DFT results

crystal & symmetry & case & functional & remark & energy relative to the P63mc (form 1) structure [meV/atom] \\
\hline
silicon carbide & P$\bar{6}$m2 & - & DFT (PBEsol) & doubtful: it includes the strain energy of another functional's geometry & 1237 \\
6H-ZnS & P63mc & started as P63mc (form 2) & DFT-LDA & - & -0.64 \\